{"formula": "Ni4AuZn5", "sg": "P4/mmm", "xc": "r²SCAN", "wavelength at the reflectance minimum [nm]": 420, "reflectance at the dip [%]": 37}
{"formula": "Sr3Ga2Si4", "sg": "C2/m, #12", "xc": "r²SCAN", "400–700 nm absorption cross section per volume of a sphere in water in the small-particle limit [μm²/μm³]": 9.3, "700–1350 nm absorption cross section per volume of a sphere in water in the small-particle limit [μm²/μm³]": 3.5}
{"formula": "Sr2Pd3Ga4Si", "sg": "P-4m2, #115", "xc": "r²SCAN", "400–700 nm absorption cross section per volume of a sphere in water in the small-particle limit [μm²/μm³]": 26, "700–1350 nm absorption cross section per volume of a sphere in water in the small-particle limit [μm²/μm³]": 4.7}
{"formula": "Fe3Pt", "sg": "Cmcm", "xc": "r²SCAN", "average Bader charge of Fe [e]": 0.36, "average Bader charge of Pt [e]": -1.07}
{"formula": "Ti2AgC", "sg": "R-3m, #166", "xc": "r²SCAN", "interband ε2 at 3 eV": 9.6, "interband ε2 at 5 eV": 9.1}
{"formula": "Zn7GaAl4", "sg": "P-3m1, #164", "xc": "r²SCAN", "wavelength at the reflectance minimum [nm]": 620, "reflectance at the dip [%]": 82}
{"formula": "C16H12BrClO2S", "sg": "P-1, #2", "xc": "r2SCAN+rVV10", "effective electron mass in the a direction [m₀]": 1.3, "electron mass 6° off the [01−1] direction [m₀]": 23}
{"formula": "Mg4Pd2In", "sg": "P63/mmc", "xc": "r²SCAN", "average Bader volume of Mg [Å3]": 6.7, "average Bader volume of Pd [Å3]": 32.7, "average Bader volume of In [Å3]": 40.0}
{"formula": "ScZr5Al6", "sg": "Immm, #71", "xc": "r²SCAN", "nearest-neighbour bond length d(Zr–Al) [Å]": 2.98, "nearest-neighbour bond length d(Sc–Al) [Å]": 3.00}
{"formula": "Fr2LiAcCl6", "sg": "Fm-3m, #225", "xc": "r2SCAN+rVV10", "E_form [eV atom⁻¹]": -2.51}
{"formula": "SrLaAu4", "sg": "Immm", "xc": "r²SCAN", "interband ε2 at 3 eV": 5.2, "interband ε2 at 5 eV": 5.1}
{"formula": "BiInS3", "sg": "Pnma, #62", "xc": "r2SCAN+rVV10", "hole mass parallel to the c-axis [m₀]": 1.2, "mh* along b [m₀]": 1.2, "hole effective mass along the a axis [m₀]": 2.3}
{"formula": "Y4Ni3C5", "sg": "C2/m, #12", "xc": "r²SCAN", "resistivity–mean free path product along the worst axis [×10⁻¹⁶ Ω m²]": 43.1}
{"formula": "EuGa", "sg": "C2/m, #12", "xc": "r²SCAN", "average Bader charge of Eu [e]": 1.13, "average Bader charge of Ga [e]": -1.13}
{"formula": "Rb2GeAs2", "sg": "Ibam, #72", "xc": "r2SCAN+rVV10", "electron effective mass along the c axis [m₀]": 0.51, "effective electron mass in the a direction [m₀]": 2.5, "b-axis electron effective mass [m₀]": 9.2}
{"formula": "Mg2Pt9Cu", "sg": "P4/mmm, #123", "xc": "r²SCAN", "magnitude of e²qQ/h at the Cu site [MHz]": 0.833, "maximum copper nuclear quadrupole resonance (NQR) frequency [MHz]": 0.416}
{"formula": "LaMg6Si2", "sg": "P4/mmm, #123", "xc": "r²SCAN", "smallest silicon–silicon separation d_min [Å]": 2.38, "nearest-neighbour bond length d(Mg–Si) [Å]": 2.74, "smallest magnesium–magnesium separation d_min [Å]": 3.08, "nearest-neighbour bond length d(La–Si) [Å]": 3.30}
{"formula": "Nd2MgRuO6", "sg": "P21/c", "xc": "r²SCAN", "Curie temperature (Tc) without the contribution of 4f moments [K]": 35, "molecular-field ordering temperature without the contribution of the 4f moments [K]": 45, "paramagnetic Curie temperature θp with 4f moments omitted [K]": 45, "energy span of the magnon dispersion [meV]": 16, "magnon stiffness constant D [meV Å²]": 57, "micromagnetic exchange constant [pJ/m]": 0.38}
{"formula": "Ca3Fe2(SeO3)6", "sg": "R-3c, #167", "xc": "r2SCAN+U", "bulk modulus divided by modulus of rigidity": 1.87, "longitudinal speed of sound [km s⁻¹]": 4.96, "transverse speed of sound [km s⁻¹]": 2.77, "average sound velocity [km s⁻¹]": 3.08, "Debye characteristic temperature [K]": 379, "glass limit of κ_lat [W/(m K)]": 0.99}
{"formula": "Co4Ni15Pd", "sg": "P4/mmm, #123", "xc": "r²SCAN", "spontaneous magnetization [T]": 1.04, "degree of spin polarisation at the Fermi energy [%]": -73}
{"formula": "silver gallium germanium sulfide", "sg": "P1, #1", "xc": "r²SCAN", "average Bader charge of Ag [e]": 0.49, "average Bader charge of Ga [e]": 1.32, "average Bader charge of Ge [e]": 1.42, "average Bader charge of S [e]": -0.81}
{"formula": "Sc3TiIn4", "sg": "P4/mmm, #123", "xc": "r²SCAN", "occupation n_5p per In atom": 2.5, "In 5p-band center vs. EF (occupied states) [eV]": -2.74}
{"formula": "C11H12O6", "sg": "P-1", "xc": "r2SCAN+rVV10 shifted to the HSE06 gap", "refractive index extrapolated to infinite wavelength": 1.73, "ion-clamped dielectric constant": 3.00, "real part of the complex refractive index at 589 nm": 1.78, "long-wavelength birefringence": 0.338, "birefringence (λ = 589 nm)": 0.406, "Abbe no.": 19}
{"formula": "LaY4Al2", "sg": "R-3m, #166", "xc": "r²SCAN", "lightness (L*)": 81, "a* value": -1, "color parameter b*": 3, "chroma C*": 3}